cubic perovskite caesium calcium chloride / r²SCAN+rVV10 / STH binding energy 0.97 eV / single-particle level of the hole polaron measured from the VBM 2.84 eV / hole polaron migration barrier 0.25 eV
LiYTe2 in R-3m, interstitial H / the study of a defect (r²SCAN+rVV10, against HSE06's band edges) / defect formation energy E_f (EF at midgap, most favorable chemical potentials) 1.78 eV